DFT results

At the r2SCAN level, the (010) surface of Ba₂N₂At (space group C2/c, monoclinic) (8.8 Å thick layer) shows a mean distance to the nearest neighbour of 2.285 Å, a distance between the film's outermost nuclei of 7.594 Å and a shortest distance between two atoms of 1.234 Å.